Calculated properties

Within PBE, the (110) surface of InLiO in P4/mmm (6.2 Å film) is found to have a vacuum work function of 3.77 eV.
ZrHfCo4Si3Ge in Amm2, #38 was studied in MACE-MPA-0 (machine-learned potential), where its bulk modulus equals 181 GPa.
Within r²SCAN, the L10 FeNi (1 1 0) surface (thickness t = 10.5 Å) (remark: doubtful: it includes the strain energy of another functional's geometry) is found to have a surface energy γ of 2.59 J/m2.
Within PET-MAD-S 1.6+D3(BJ) (machine-learned potential), diindium pentatelluride in Cmc21, #36 is found to have a lowest ω_opt(Γ) (< 0 if imaginary) of 16.33 1/cm.
Within PW91, BaMoAs2O8 in C2/m is found to have a net magnetization of 0.15 Bohr magnetons per atom.
Within PBE, the Cu2Pt (11-20) surface in P-3m1, #164 (thickness t = 6.7 Å) is found to have a vacuum work function of 4.71 eV.
Within PBE, the rubidium aluminate (1 0 0) surface in Pna21, #33 (thickness t = 8.5 Å) is found to have a surface energy γ of 0.65 J/m2.
CeOS in P3m1, #156 was studied in PBE+D4 (remark: doubtful: the gap is so narrow that the bands may be crossed or inverted), where its calculated E_gap equals 0.02 eV.
Ga on the Si site (GaSi) (3-fold site) in Si2CGe in P63mc, #186 (Ga doping level: 25%) was studied in PBEsol (remark: doubtful), where its unit cell dimension a equals 3.433 Å, its average bond length at the dopant site (3 nearest neighbors) equals 2.053 Å and its ΔV_atom/V_atom equals 3.896 %.
zirconium diphosphide in Pnma, #62 was studied in LDA (remark: doubtful: it includes the strain energy of another functional's geometry), where its formation energy per atom equals -1.12 eV per atom.
TiVSi2 in Pmm2 was studied in PBE, where its mean atomic volume equals 14.1 Å³/atom.
Within LDA, the GaAlAsBi (11-20) surface in R3m, #160 (thickness t = 4.3 Å) is found to have an EA of 3.91 eV.